When Fm-3m TiN(100) on Fm-3m TbN(100) is calculated with r2SCAN+rVV10 (remark: this method failed a lab check: work of separation), the work of separation is 1.17 J/m².
We ran r2SCAN+rVV10 on an AlB$_2$(0001)/La$_2$Zr$_2$O$_7$(110) junction (remark: this method failed a lab check: work of separation) and found that its work of separation is 0.993 J/m².
We ran r2SCAN+rVV10 on a NdNbO$_4$(010)/Si(110) junction, fit 4 and found that its work of separation is 1.24 J/m², its shortest nearest-neighbor distance across the interface is 1.68 angstrom and its interface dipole (ID) is -1.22 eV.
We ran r2SCAN+rVV10 on an ilmenite-type CaSnO$_3$(01-12)/CuInS$_2$(101) junction and found that its work of separation is 0.860 J/m², its shortest nearest-neighbor distance across the interface is 2.09 angstrom and its interface dipole (ID) is -1.49 eV.
When a RhF$_3$(01-12)/GaF$_3$(01-12) junction is calculated with r2SCAN+rVV10, the work of separation is 2.17 J/m², the shortest nearest-neighbor distance across the interface is 1.90 angstrom and the interface dipole (ID) is -0.614 eV.
We ran r2SCAN+rVV10 on a Li(100)/TmMg(100) junction and found that its work of separation is 1.30 J/m², its shortest nearest-neighbor distance across the interface is 3.06 angstrom and its contact potential V$_c$ is -0.121 eV.
When R-3m KTbS2(10-14) on I4/mmm Cs2HgO2(101), fit 2 is calculated with r2SCAN+rVV10, the work of separation is 0.479 J/m², the shortest nearest-neighbor distance across the interface is 2.18 angstrom and the interface dipole (ID) is 2.58 eV.
We ran r2SCAN+rVV10 on P4/mmm NbRu(101) on P3121 Te(10-10) (remark: this method failed a lab check: work of separation) and found that its work of separation is 2.75 J/m².
When a Rh(100)/YTaO$_4$(001) junction is calculated with r2SCAN+rVV10 (remark: this method failed a lab check: work of separation), the work of separation is 1.56 J/m².
We ran r2SCAN+rVV10 on a CaHBr(001)/Sb$_2$Se$_3$(100) junction and found that its work of separation is 0.206 J/m², its shortest nearest-neighbor distance across the interface is 3.46 angstrom and its interface dipole (ID) is 0.228 eV.
When a Nb$_3$B$_2$(100)/TaP(101) junction, fit 2 is calculated with r2SCAN+rVV10, the work of separation is 4.11 J/m², the shortest nearest-neighbor distance across the interface is 1.88 angstrom and the contact potential V$_c$ is -1.21 eV.
When a rhombohedral BaTiO$_3$(11-20)/Ba$_2$ZrO$_4$(001) junction is calculated with r2SCAN+rVV10, the work of separation is 0.629 J/m², the shortest nearest-neighbor distance across the interface is 2.63 angstrom and the interface dipole (ID) is 0.967 eV.